## gaseous Ta(CH2Ph)Cl3, name: (benzyl)trichlorotantalum
ωB97M-V//ωB97X-D3(BJ) results
remark: not checked against measurements
adiabatic electron affinity: 1.86 eV

## gaseous AlMe2(CF3), name: dimethyl(trifluoromethyl)aluminium
CCSD(T)//ωB97X-D3(BJ) results
remark: not checked against measurements
adiabatic electron affinity: 0.71 eV
anion vertical detachment energy: 1.58 eV

## gaseous CHF3, name: trifluoromethane
r²SCAN-D4//ωB97X-D3(BJ) results
remark: not checked against measurements; the ion is at best metastable
adiabatic electron affinity (the anion is in loosely held pieces): -0.75 eV
anion vertical detachment energy (the anion is in loosely held pieces): 3.13 eV

## gaseous MnOCl2, name: dichlorooxomanganese
CCSD(T)//ωB97X-D3(BJ) results
remark: not checked against measurements; a large triples correction; spin-contaminated
adiabatic electron affinity: 3.39 eV

## gaseous Ru(SiH3)(CO)2, name: dicarbonyl(silyl)ruthenium
ωB97M-V//ωB97X-D3(BJ) results
remark: not checked against measurements
adiabatic electron affinity: 1.82 eV

## gaseous Ga(Me-amd), name: (N,N'-dimethylacetamidinato)gallium
B2GP-PLYP-D3(BJ)//ωB97X-D3(BJ) results
remark: not checked against measurements; the ion is at best metastable; a dipole-bound anion wouldn't show in this basis
adiabatic electron affinity (the anion is rearranged): -0.24 eV

## gaseous SiEtCl, name: chloro(ethyl)silicon
B2GP-PLYP-D3(BJ)//ωB97X-D3(BJ) results
adiabatic electron affinity: 0.87 eV

## gaseous Si(CH2tBu)Cl2, name: dichloro(neopentyl)silicon
ωB97M-V//ωB97X-D3(BJ) results
remark: not checked against measurements
adiabatic electron affinity: 2.32 eV

## gaseous AlH3(OH2), name: aquatrihydridoaluminium
B2GP-PLYP-D3(BJ)//ωB97X-D3(BJ) results
remark: not checked against measurements; the ion is at best metastable; a dipole-bound anion wouldn't show in this basis
adiabatic electron affinity (the anion is in loosely held pieces): -0.08 eV

## gaseous Ni(NMe2), name: (dimethylamido)nickel
CCSD(T)//ωB97X-D3(BJ) results
remark: not checked against measurements; spin-contaminated; a ground state's spin is unsure
adiabatic electron affinity: 0.85 eV

## gaseous SiFClBrI, name: bromochlorofluoroiodosilane
PBE0-D3(BJ)//ωB97X-D3(BJ) results
remark: not checked against measurements
adiabatic electron affinity: 1.34 eV
anion vertical detachment energy: 2.83 eV

## gaseous ZnEt2(OH2), name: aquadiethylzinc
r²SCAN-D4//ωB97X-D3(BJ) results
remark: not checked against measurements; the ion is at best metastable; a dipole-bound anion wouldn't show in this basis
adiabatic electron affinity (the anion is in loosely held pieces): -0.22 eV

## gaseous C5H9 (SMILES [CH]1CCCC1)
ωB97M-V//ωB97X-D3(BJ) results
remark: not checked against measurements; the ion is at best metastable
adiabatic electron affinity: -0.20 eV

## gaseous TiF2(OH), name: difluoro(hydroxo)titanium
CCSD(T)//ωB97X-D3(BJ) results
remark: not checked against measurements; spin-contaminated
adiabatic electron affinity: 0.65 eV
anion vertical detachment energy: 1.06 eV

## gaseous CH2CN, name: cyanomethyl radical
r²SCAN-D4//ωB97X-D3(BJ) results
remark: this method's mean absolute error is over its lab check's limit
adiabatic electron affinity: 1.38 eV

## gaseous BCl3(NMe3), name: trichloro(trimethylamine)boron
r²SCAN-D4//ωB97X-D3(BJ) results
remark: not checked against measurements; the ion is at best metastable; a dipole-bound anion wouldn't show in this basis
adiabatic electron affinity (the anion is in loosely held pieces): -0.35 eV

## gaseous Ni(CO)3(PF3), name: tricarbonyl(trifluorophosphine)nickel
r²SCAN-D4//ωB97X-D3(BJ) results
remark: not checked against measurements
adiabatic electron affinity: 0.60 eV
anion vertical detachment energy: 2.83 eV

## gaseous Zr(NHMe)4, name: tetrakis(methylamido)zirconium
ωB97M-V//ωB97X-D3(BJ) results
remark: not checked against measurements; more diffuse functions might bind the anion more; the ion is at best metastable
adiabatic electron affinity: -0.56 eV
anion vertical detachment energy: 0.17 eV

## gaseous NH2CH2CH2CH2
ωB97M-V//ωB97X-D3(BJ) results
remark: not checked against measurements
adiabatic electron affinity: 0.21 eV

## gaseous HfCp2(OMe), name: bis(cyclopentadienyl)(methoxo)hafnium
ωB97M-V//ωB97X-D3(BJ) results
remark: not checked against measurements; more diffuse functions might bind the anion more; the ion is at best metastable
adiabatic electron affinity: -0.05 eV
anion vertical detachment energy: 0.03 eV

## gaseous Si(nPr)F2, name: difluoro(propyl)silicon
PBE0-D3(BJ)//ωB97X-D3(BJ) results
remark: this method's mean absolute error is over its lab check's limit
adiabatic electron affinity: 1.51 eV

## gaseous TeCl4, name: tellurium tetrachloride
PBE0-D3(BJ)//ωB97X-D3(BJ) results
remark: this method's mean absolute error is over its lab check's limit
adiabatic electron affinity: 3.36 eV

## gaseous SiF2(NH3), name: amminedifluorosilicon
r²SCAN-D4//ωB97X-D3(BJ) results
remark: not checked against measurements; the ion is at best metastable; a dipole-bound anion wouldn't show in this basis
adiabatic electron affinity (the anion is in loosely held pieces): 0.04 eV

## gaseous CH3CO, name: acetyl radical
r²SCAN-D4//ωB97X-D3(BJ) results
remark: this method's mean absolute error is over its lab check's limit
adiabatic electron affinity: 0.27 eV

## gaseous WOF, name: fluorooxotungsten
PBE0-D3(BJ)//ωB97X-D3(BJ) results
remark: not checked against measurements; a ground state's spin is unsure
adiabatic electron affinity: 1.60 eV
anion vertical detachment energy: 1.75 eV

## gaseous GaMe2(OH), name: hydroxodimethylgallium
B2GP-PLYP-D3(BJ)//ωB97X-D3(BJ) results
remark: not checked against measurements; the ion is at best metastable
adiabatic electron affinity: -0.11 eV
anion vertical detachment energy: 0.74 eV

## gaseous AlCpH2, name: (cyclopentadienyl)dihydridoaluminium
B2GP-PLYP-D3(BJ)//ωB97X-D3(BJ) results
remark: not checked against measurements; the ion is at best metastable
adiabatic electron affinity (the anion is rearranged): 0.16 eV
anion vertical detachment energy (the anion is rearranged): 1.18 eV

## gaseous GaH2(NEtMe), name: (ethylmethylamido)dihydridogallium
ωB97M-V//ωB97X-D3(BJ) results
remark: not checked against measurements; the ion is at best metastable
adiabatic electron affinity: -0.03 eV
anion vertical detachment energy: 0.75 eV

## gaseous BMe(NEt2), name: (diethylamido)(methyl)boron
r²SCAN-D4//ωB97X-D3(BJ) results
remark: not checked against measurements; more diffuse functions might bind the anion more; the ion is at best metastable
adiabatic electron affinity: -0.26 eV
anion vertical detachment energy: -0.05 eV

## gaseous ZnMe(NEt2), name: (diethylamido)(methyl)zinc
ωB97M-V//ωB97X-D3(BJ) results
remark: not checked against measurements; the ion is at best metastable
adiabatic electron affinity: -0.46 eV
anion vertical detachment energy: 0.58 eV

## gaseous ScHCl, name: chlorohydridoscandium
ωB97M-V//ωB97X-D3(BJ) results
remark: not checked against measurements; spin-contaminated
adiabatic electron affinity: 1.00 eV

## gaseous AlCl3(thf), name: trichloro(tetrahydrofuran)aluminium
r²SCAN-D4//ωB97X-D3(BJ) results
remark: not checked against measurements; the ion is at best metastable; a dipole-bound anion wouldn't show in this basis
adiabatic electron affinity (the anion is in loosely held pieces): 0.19 eV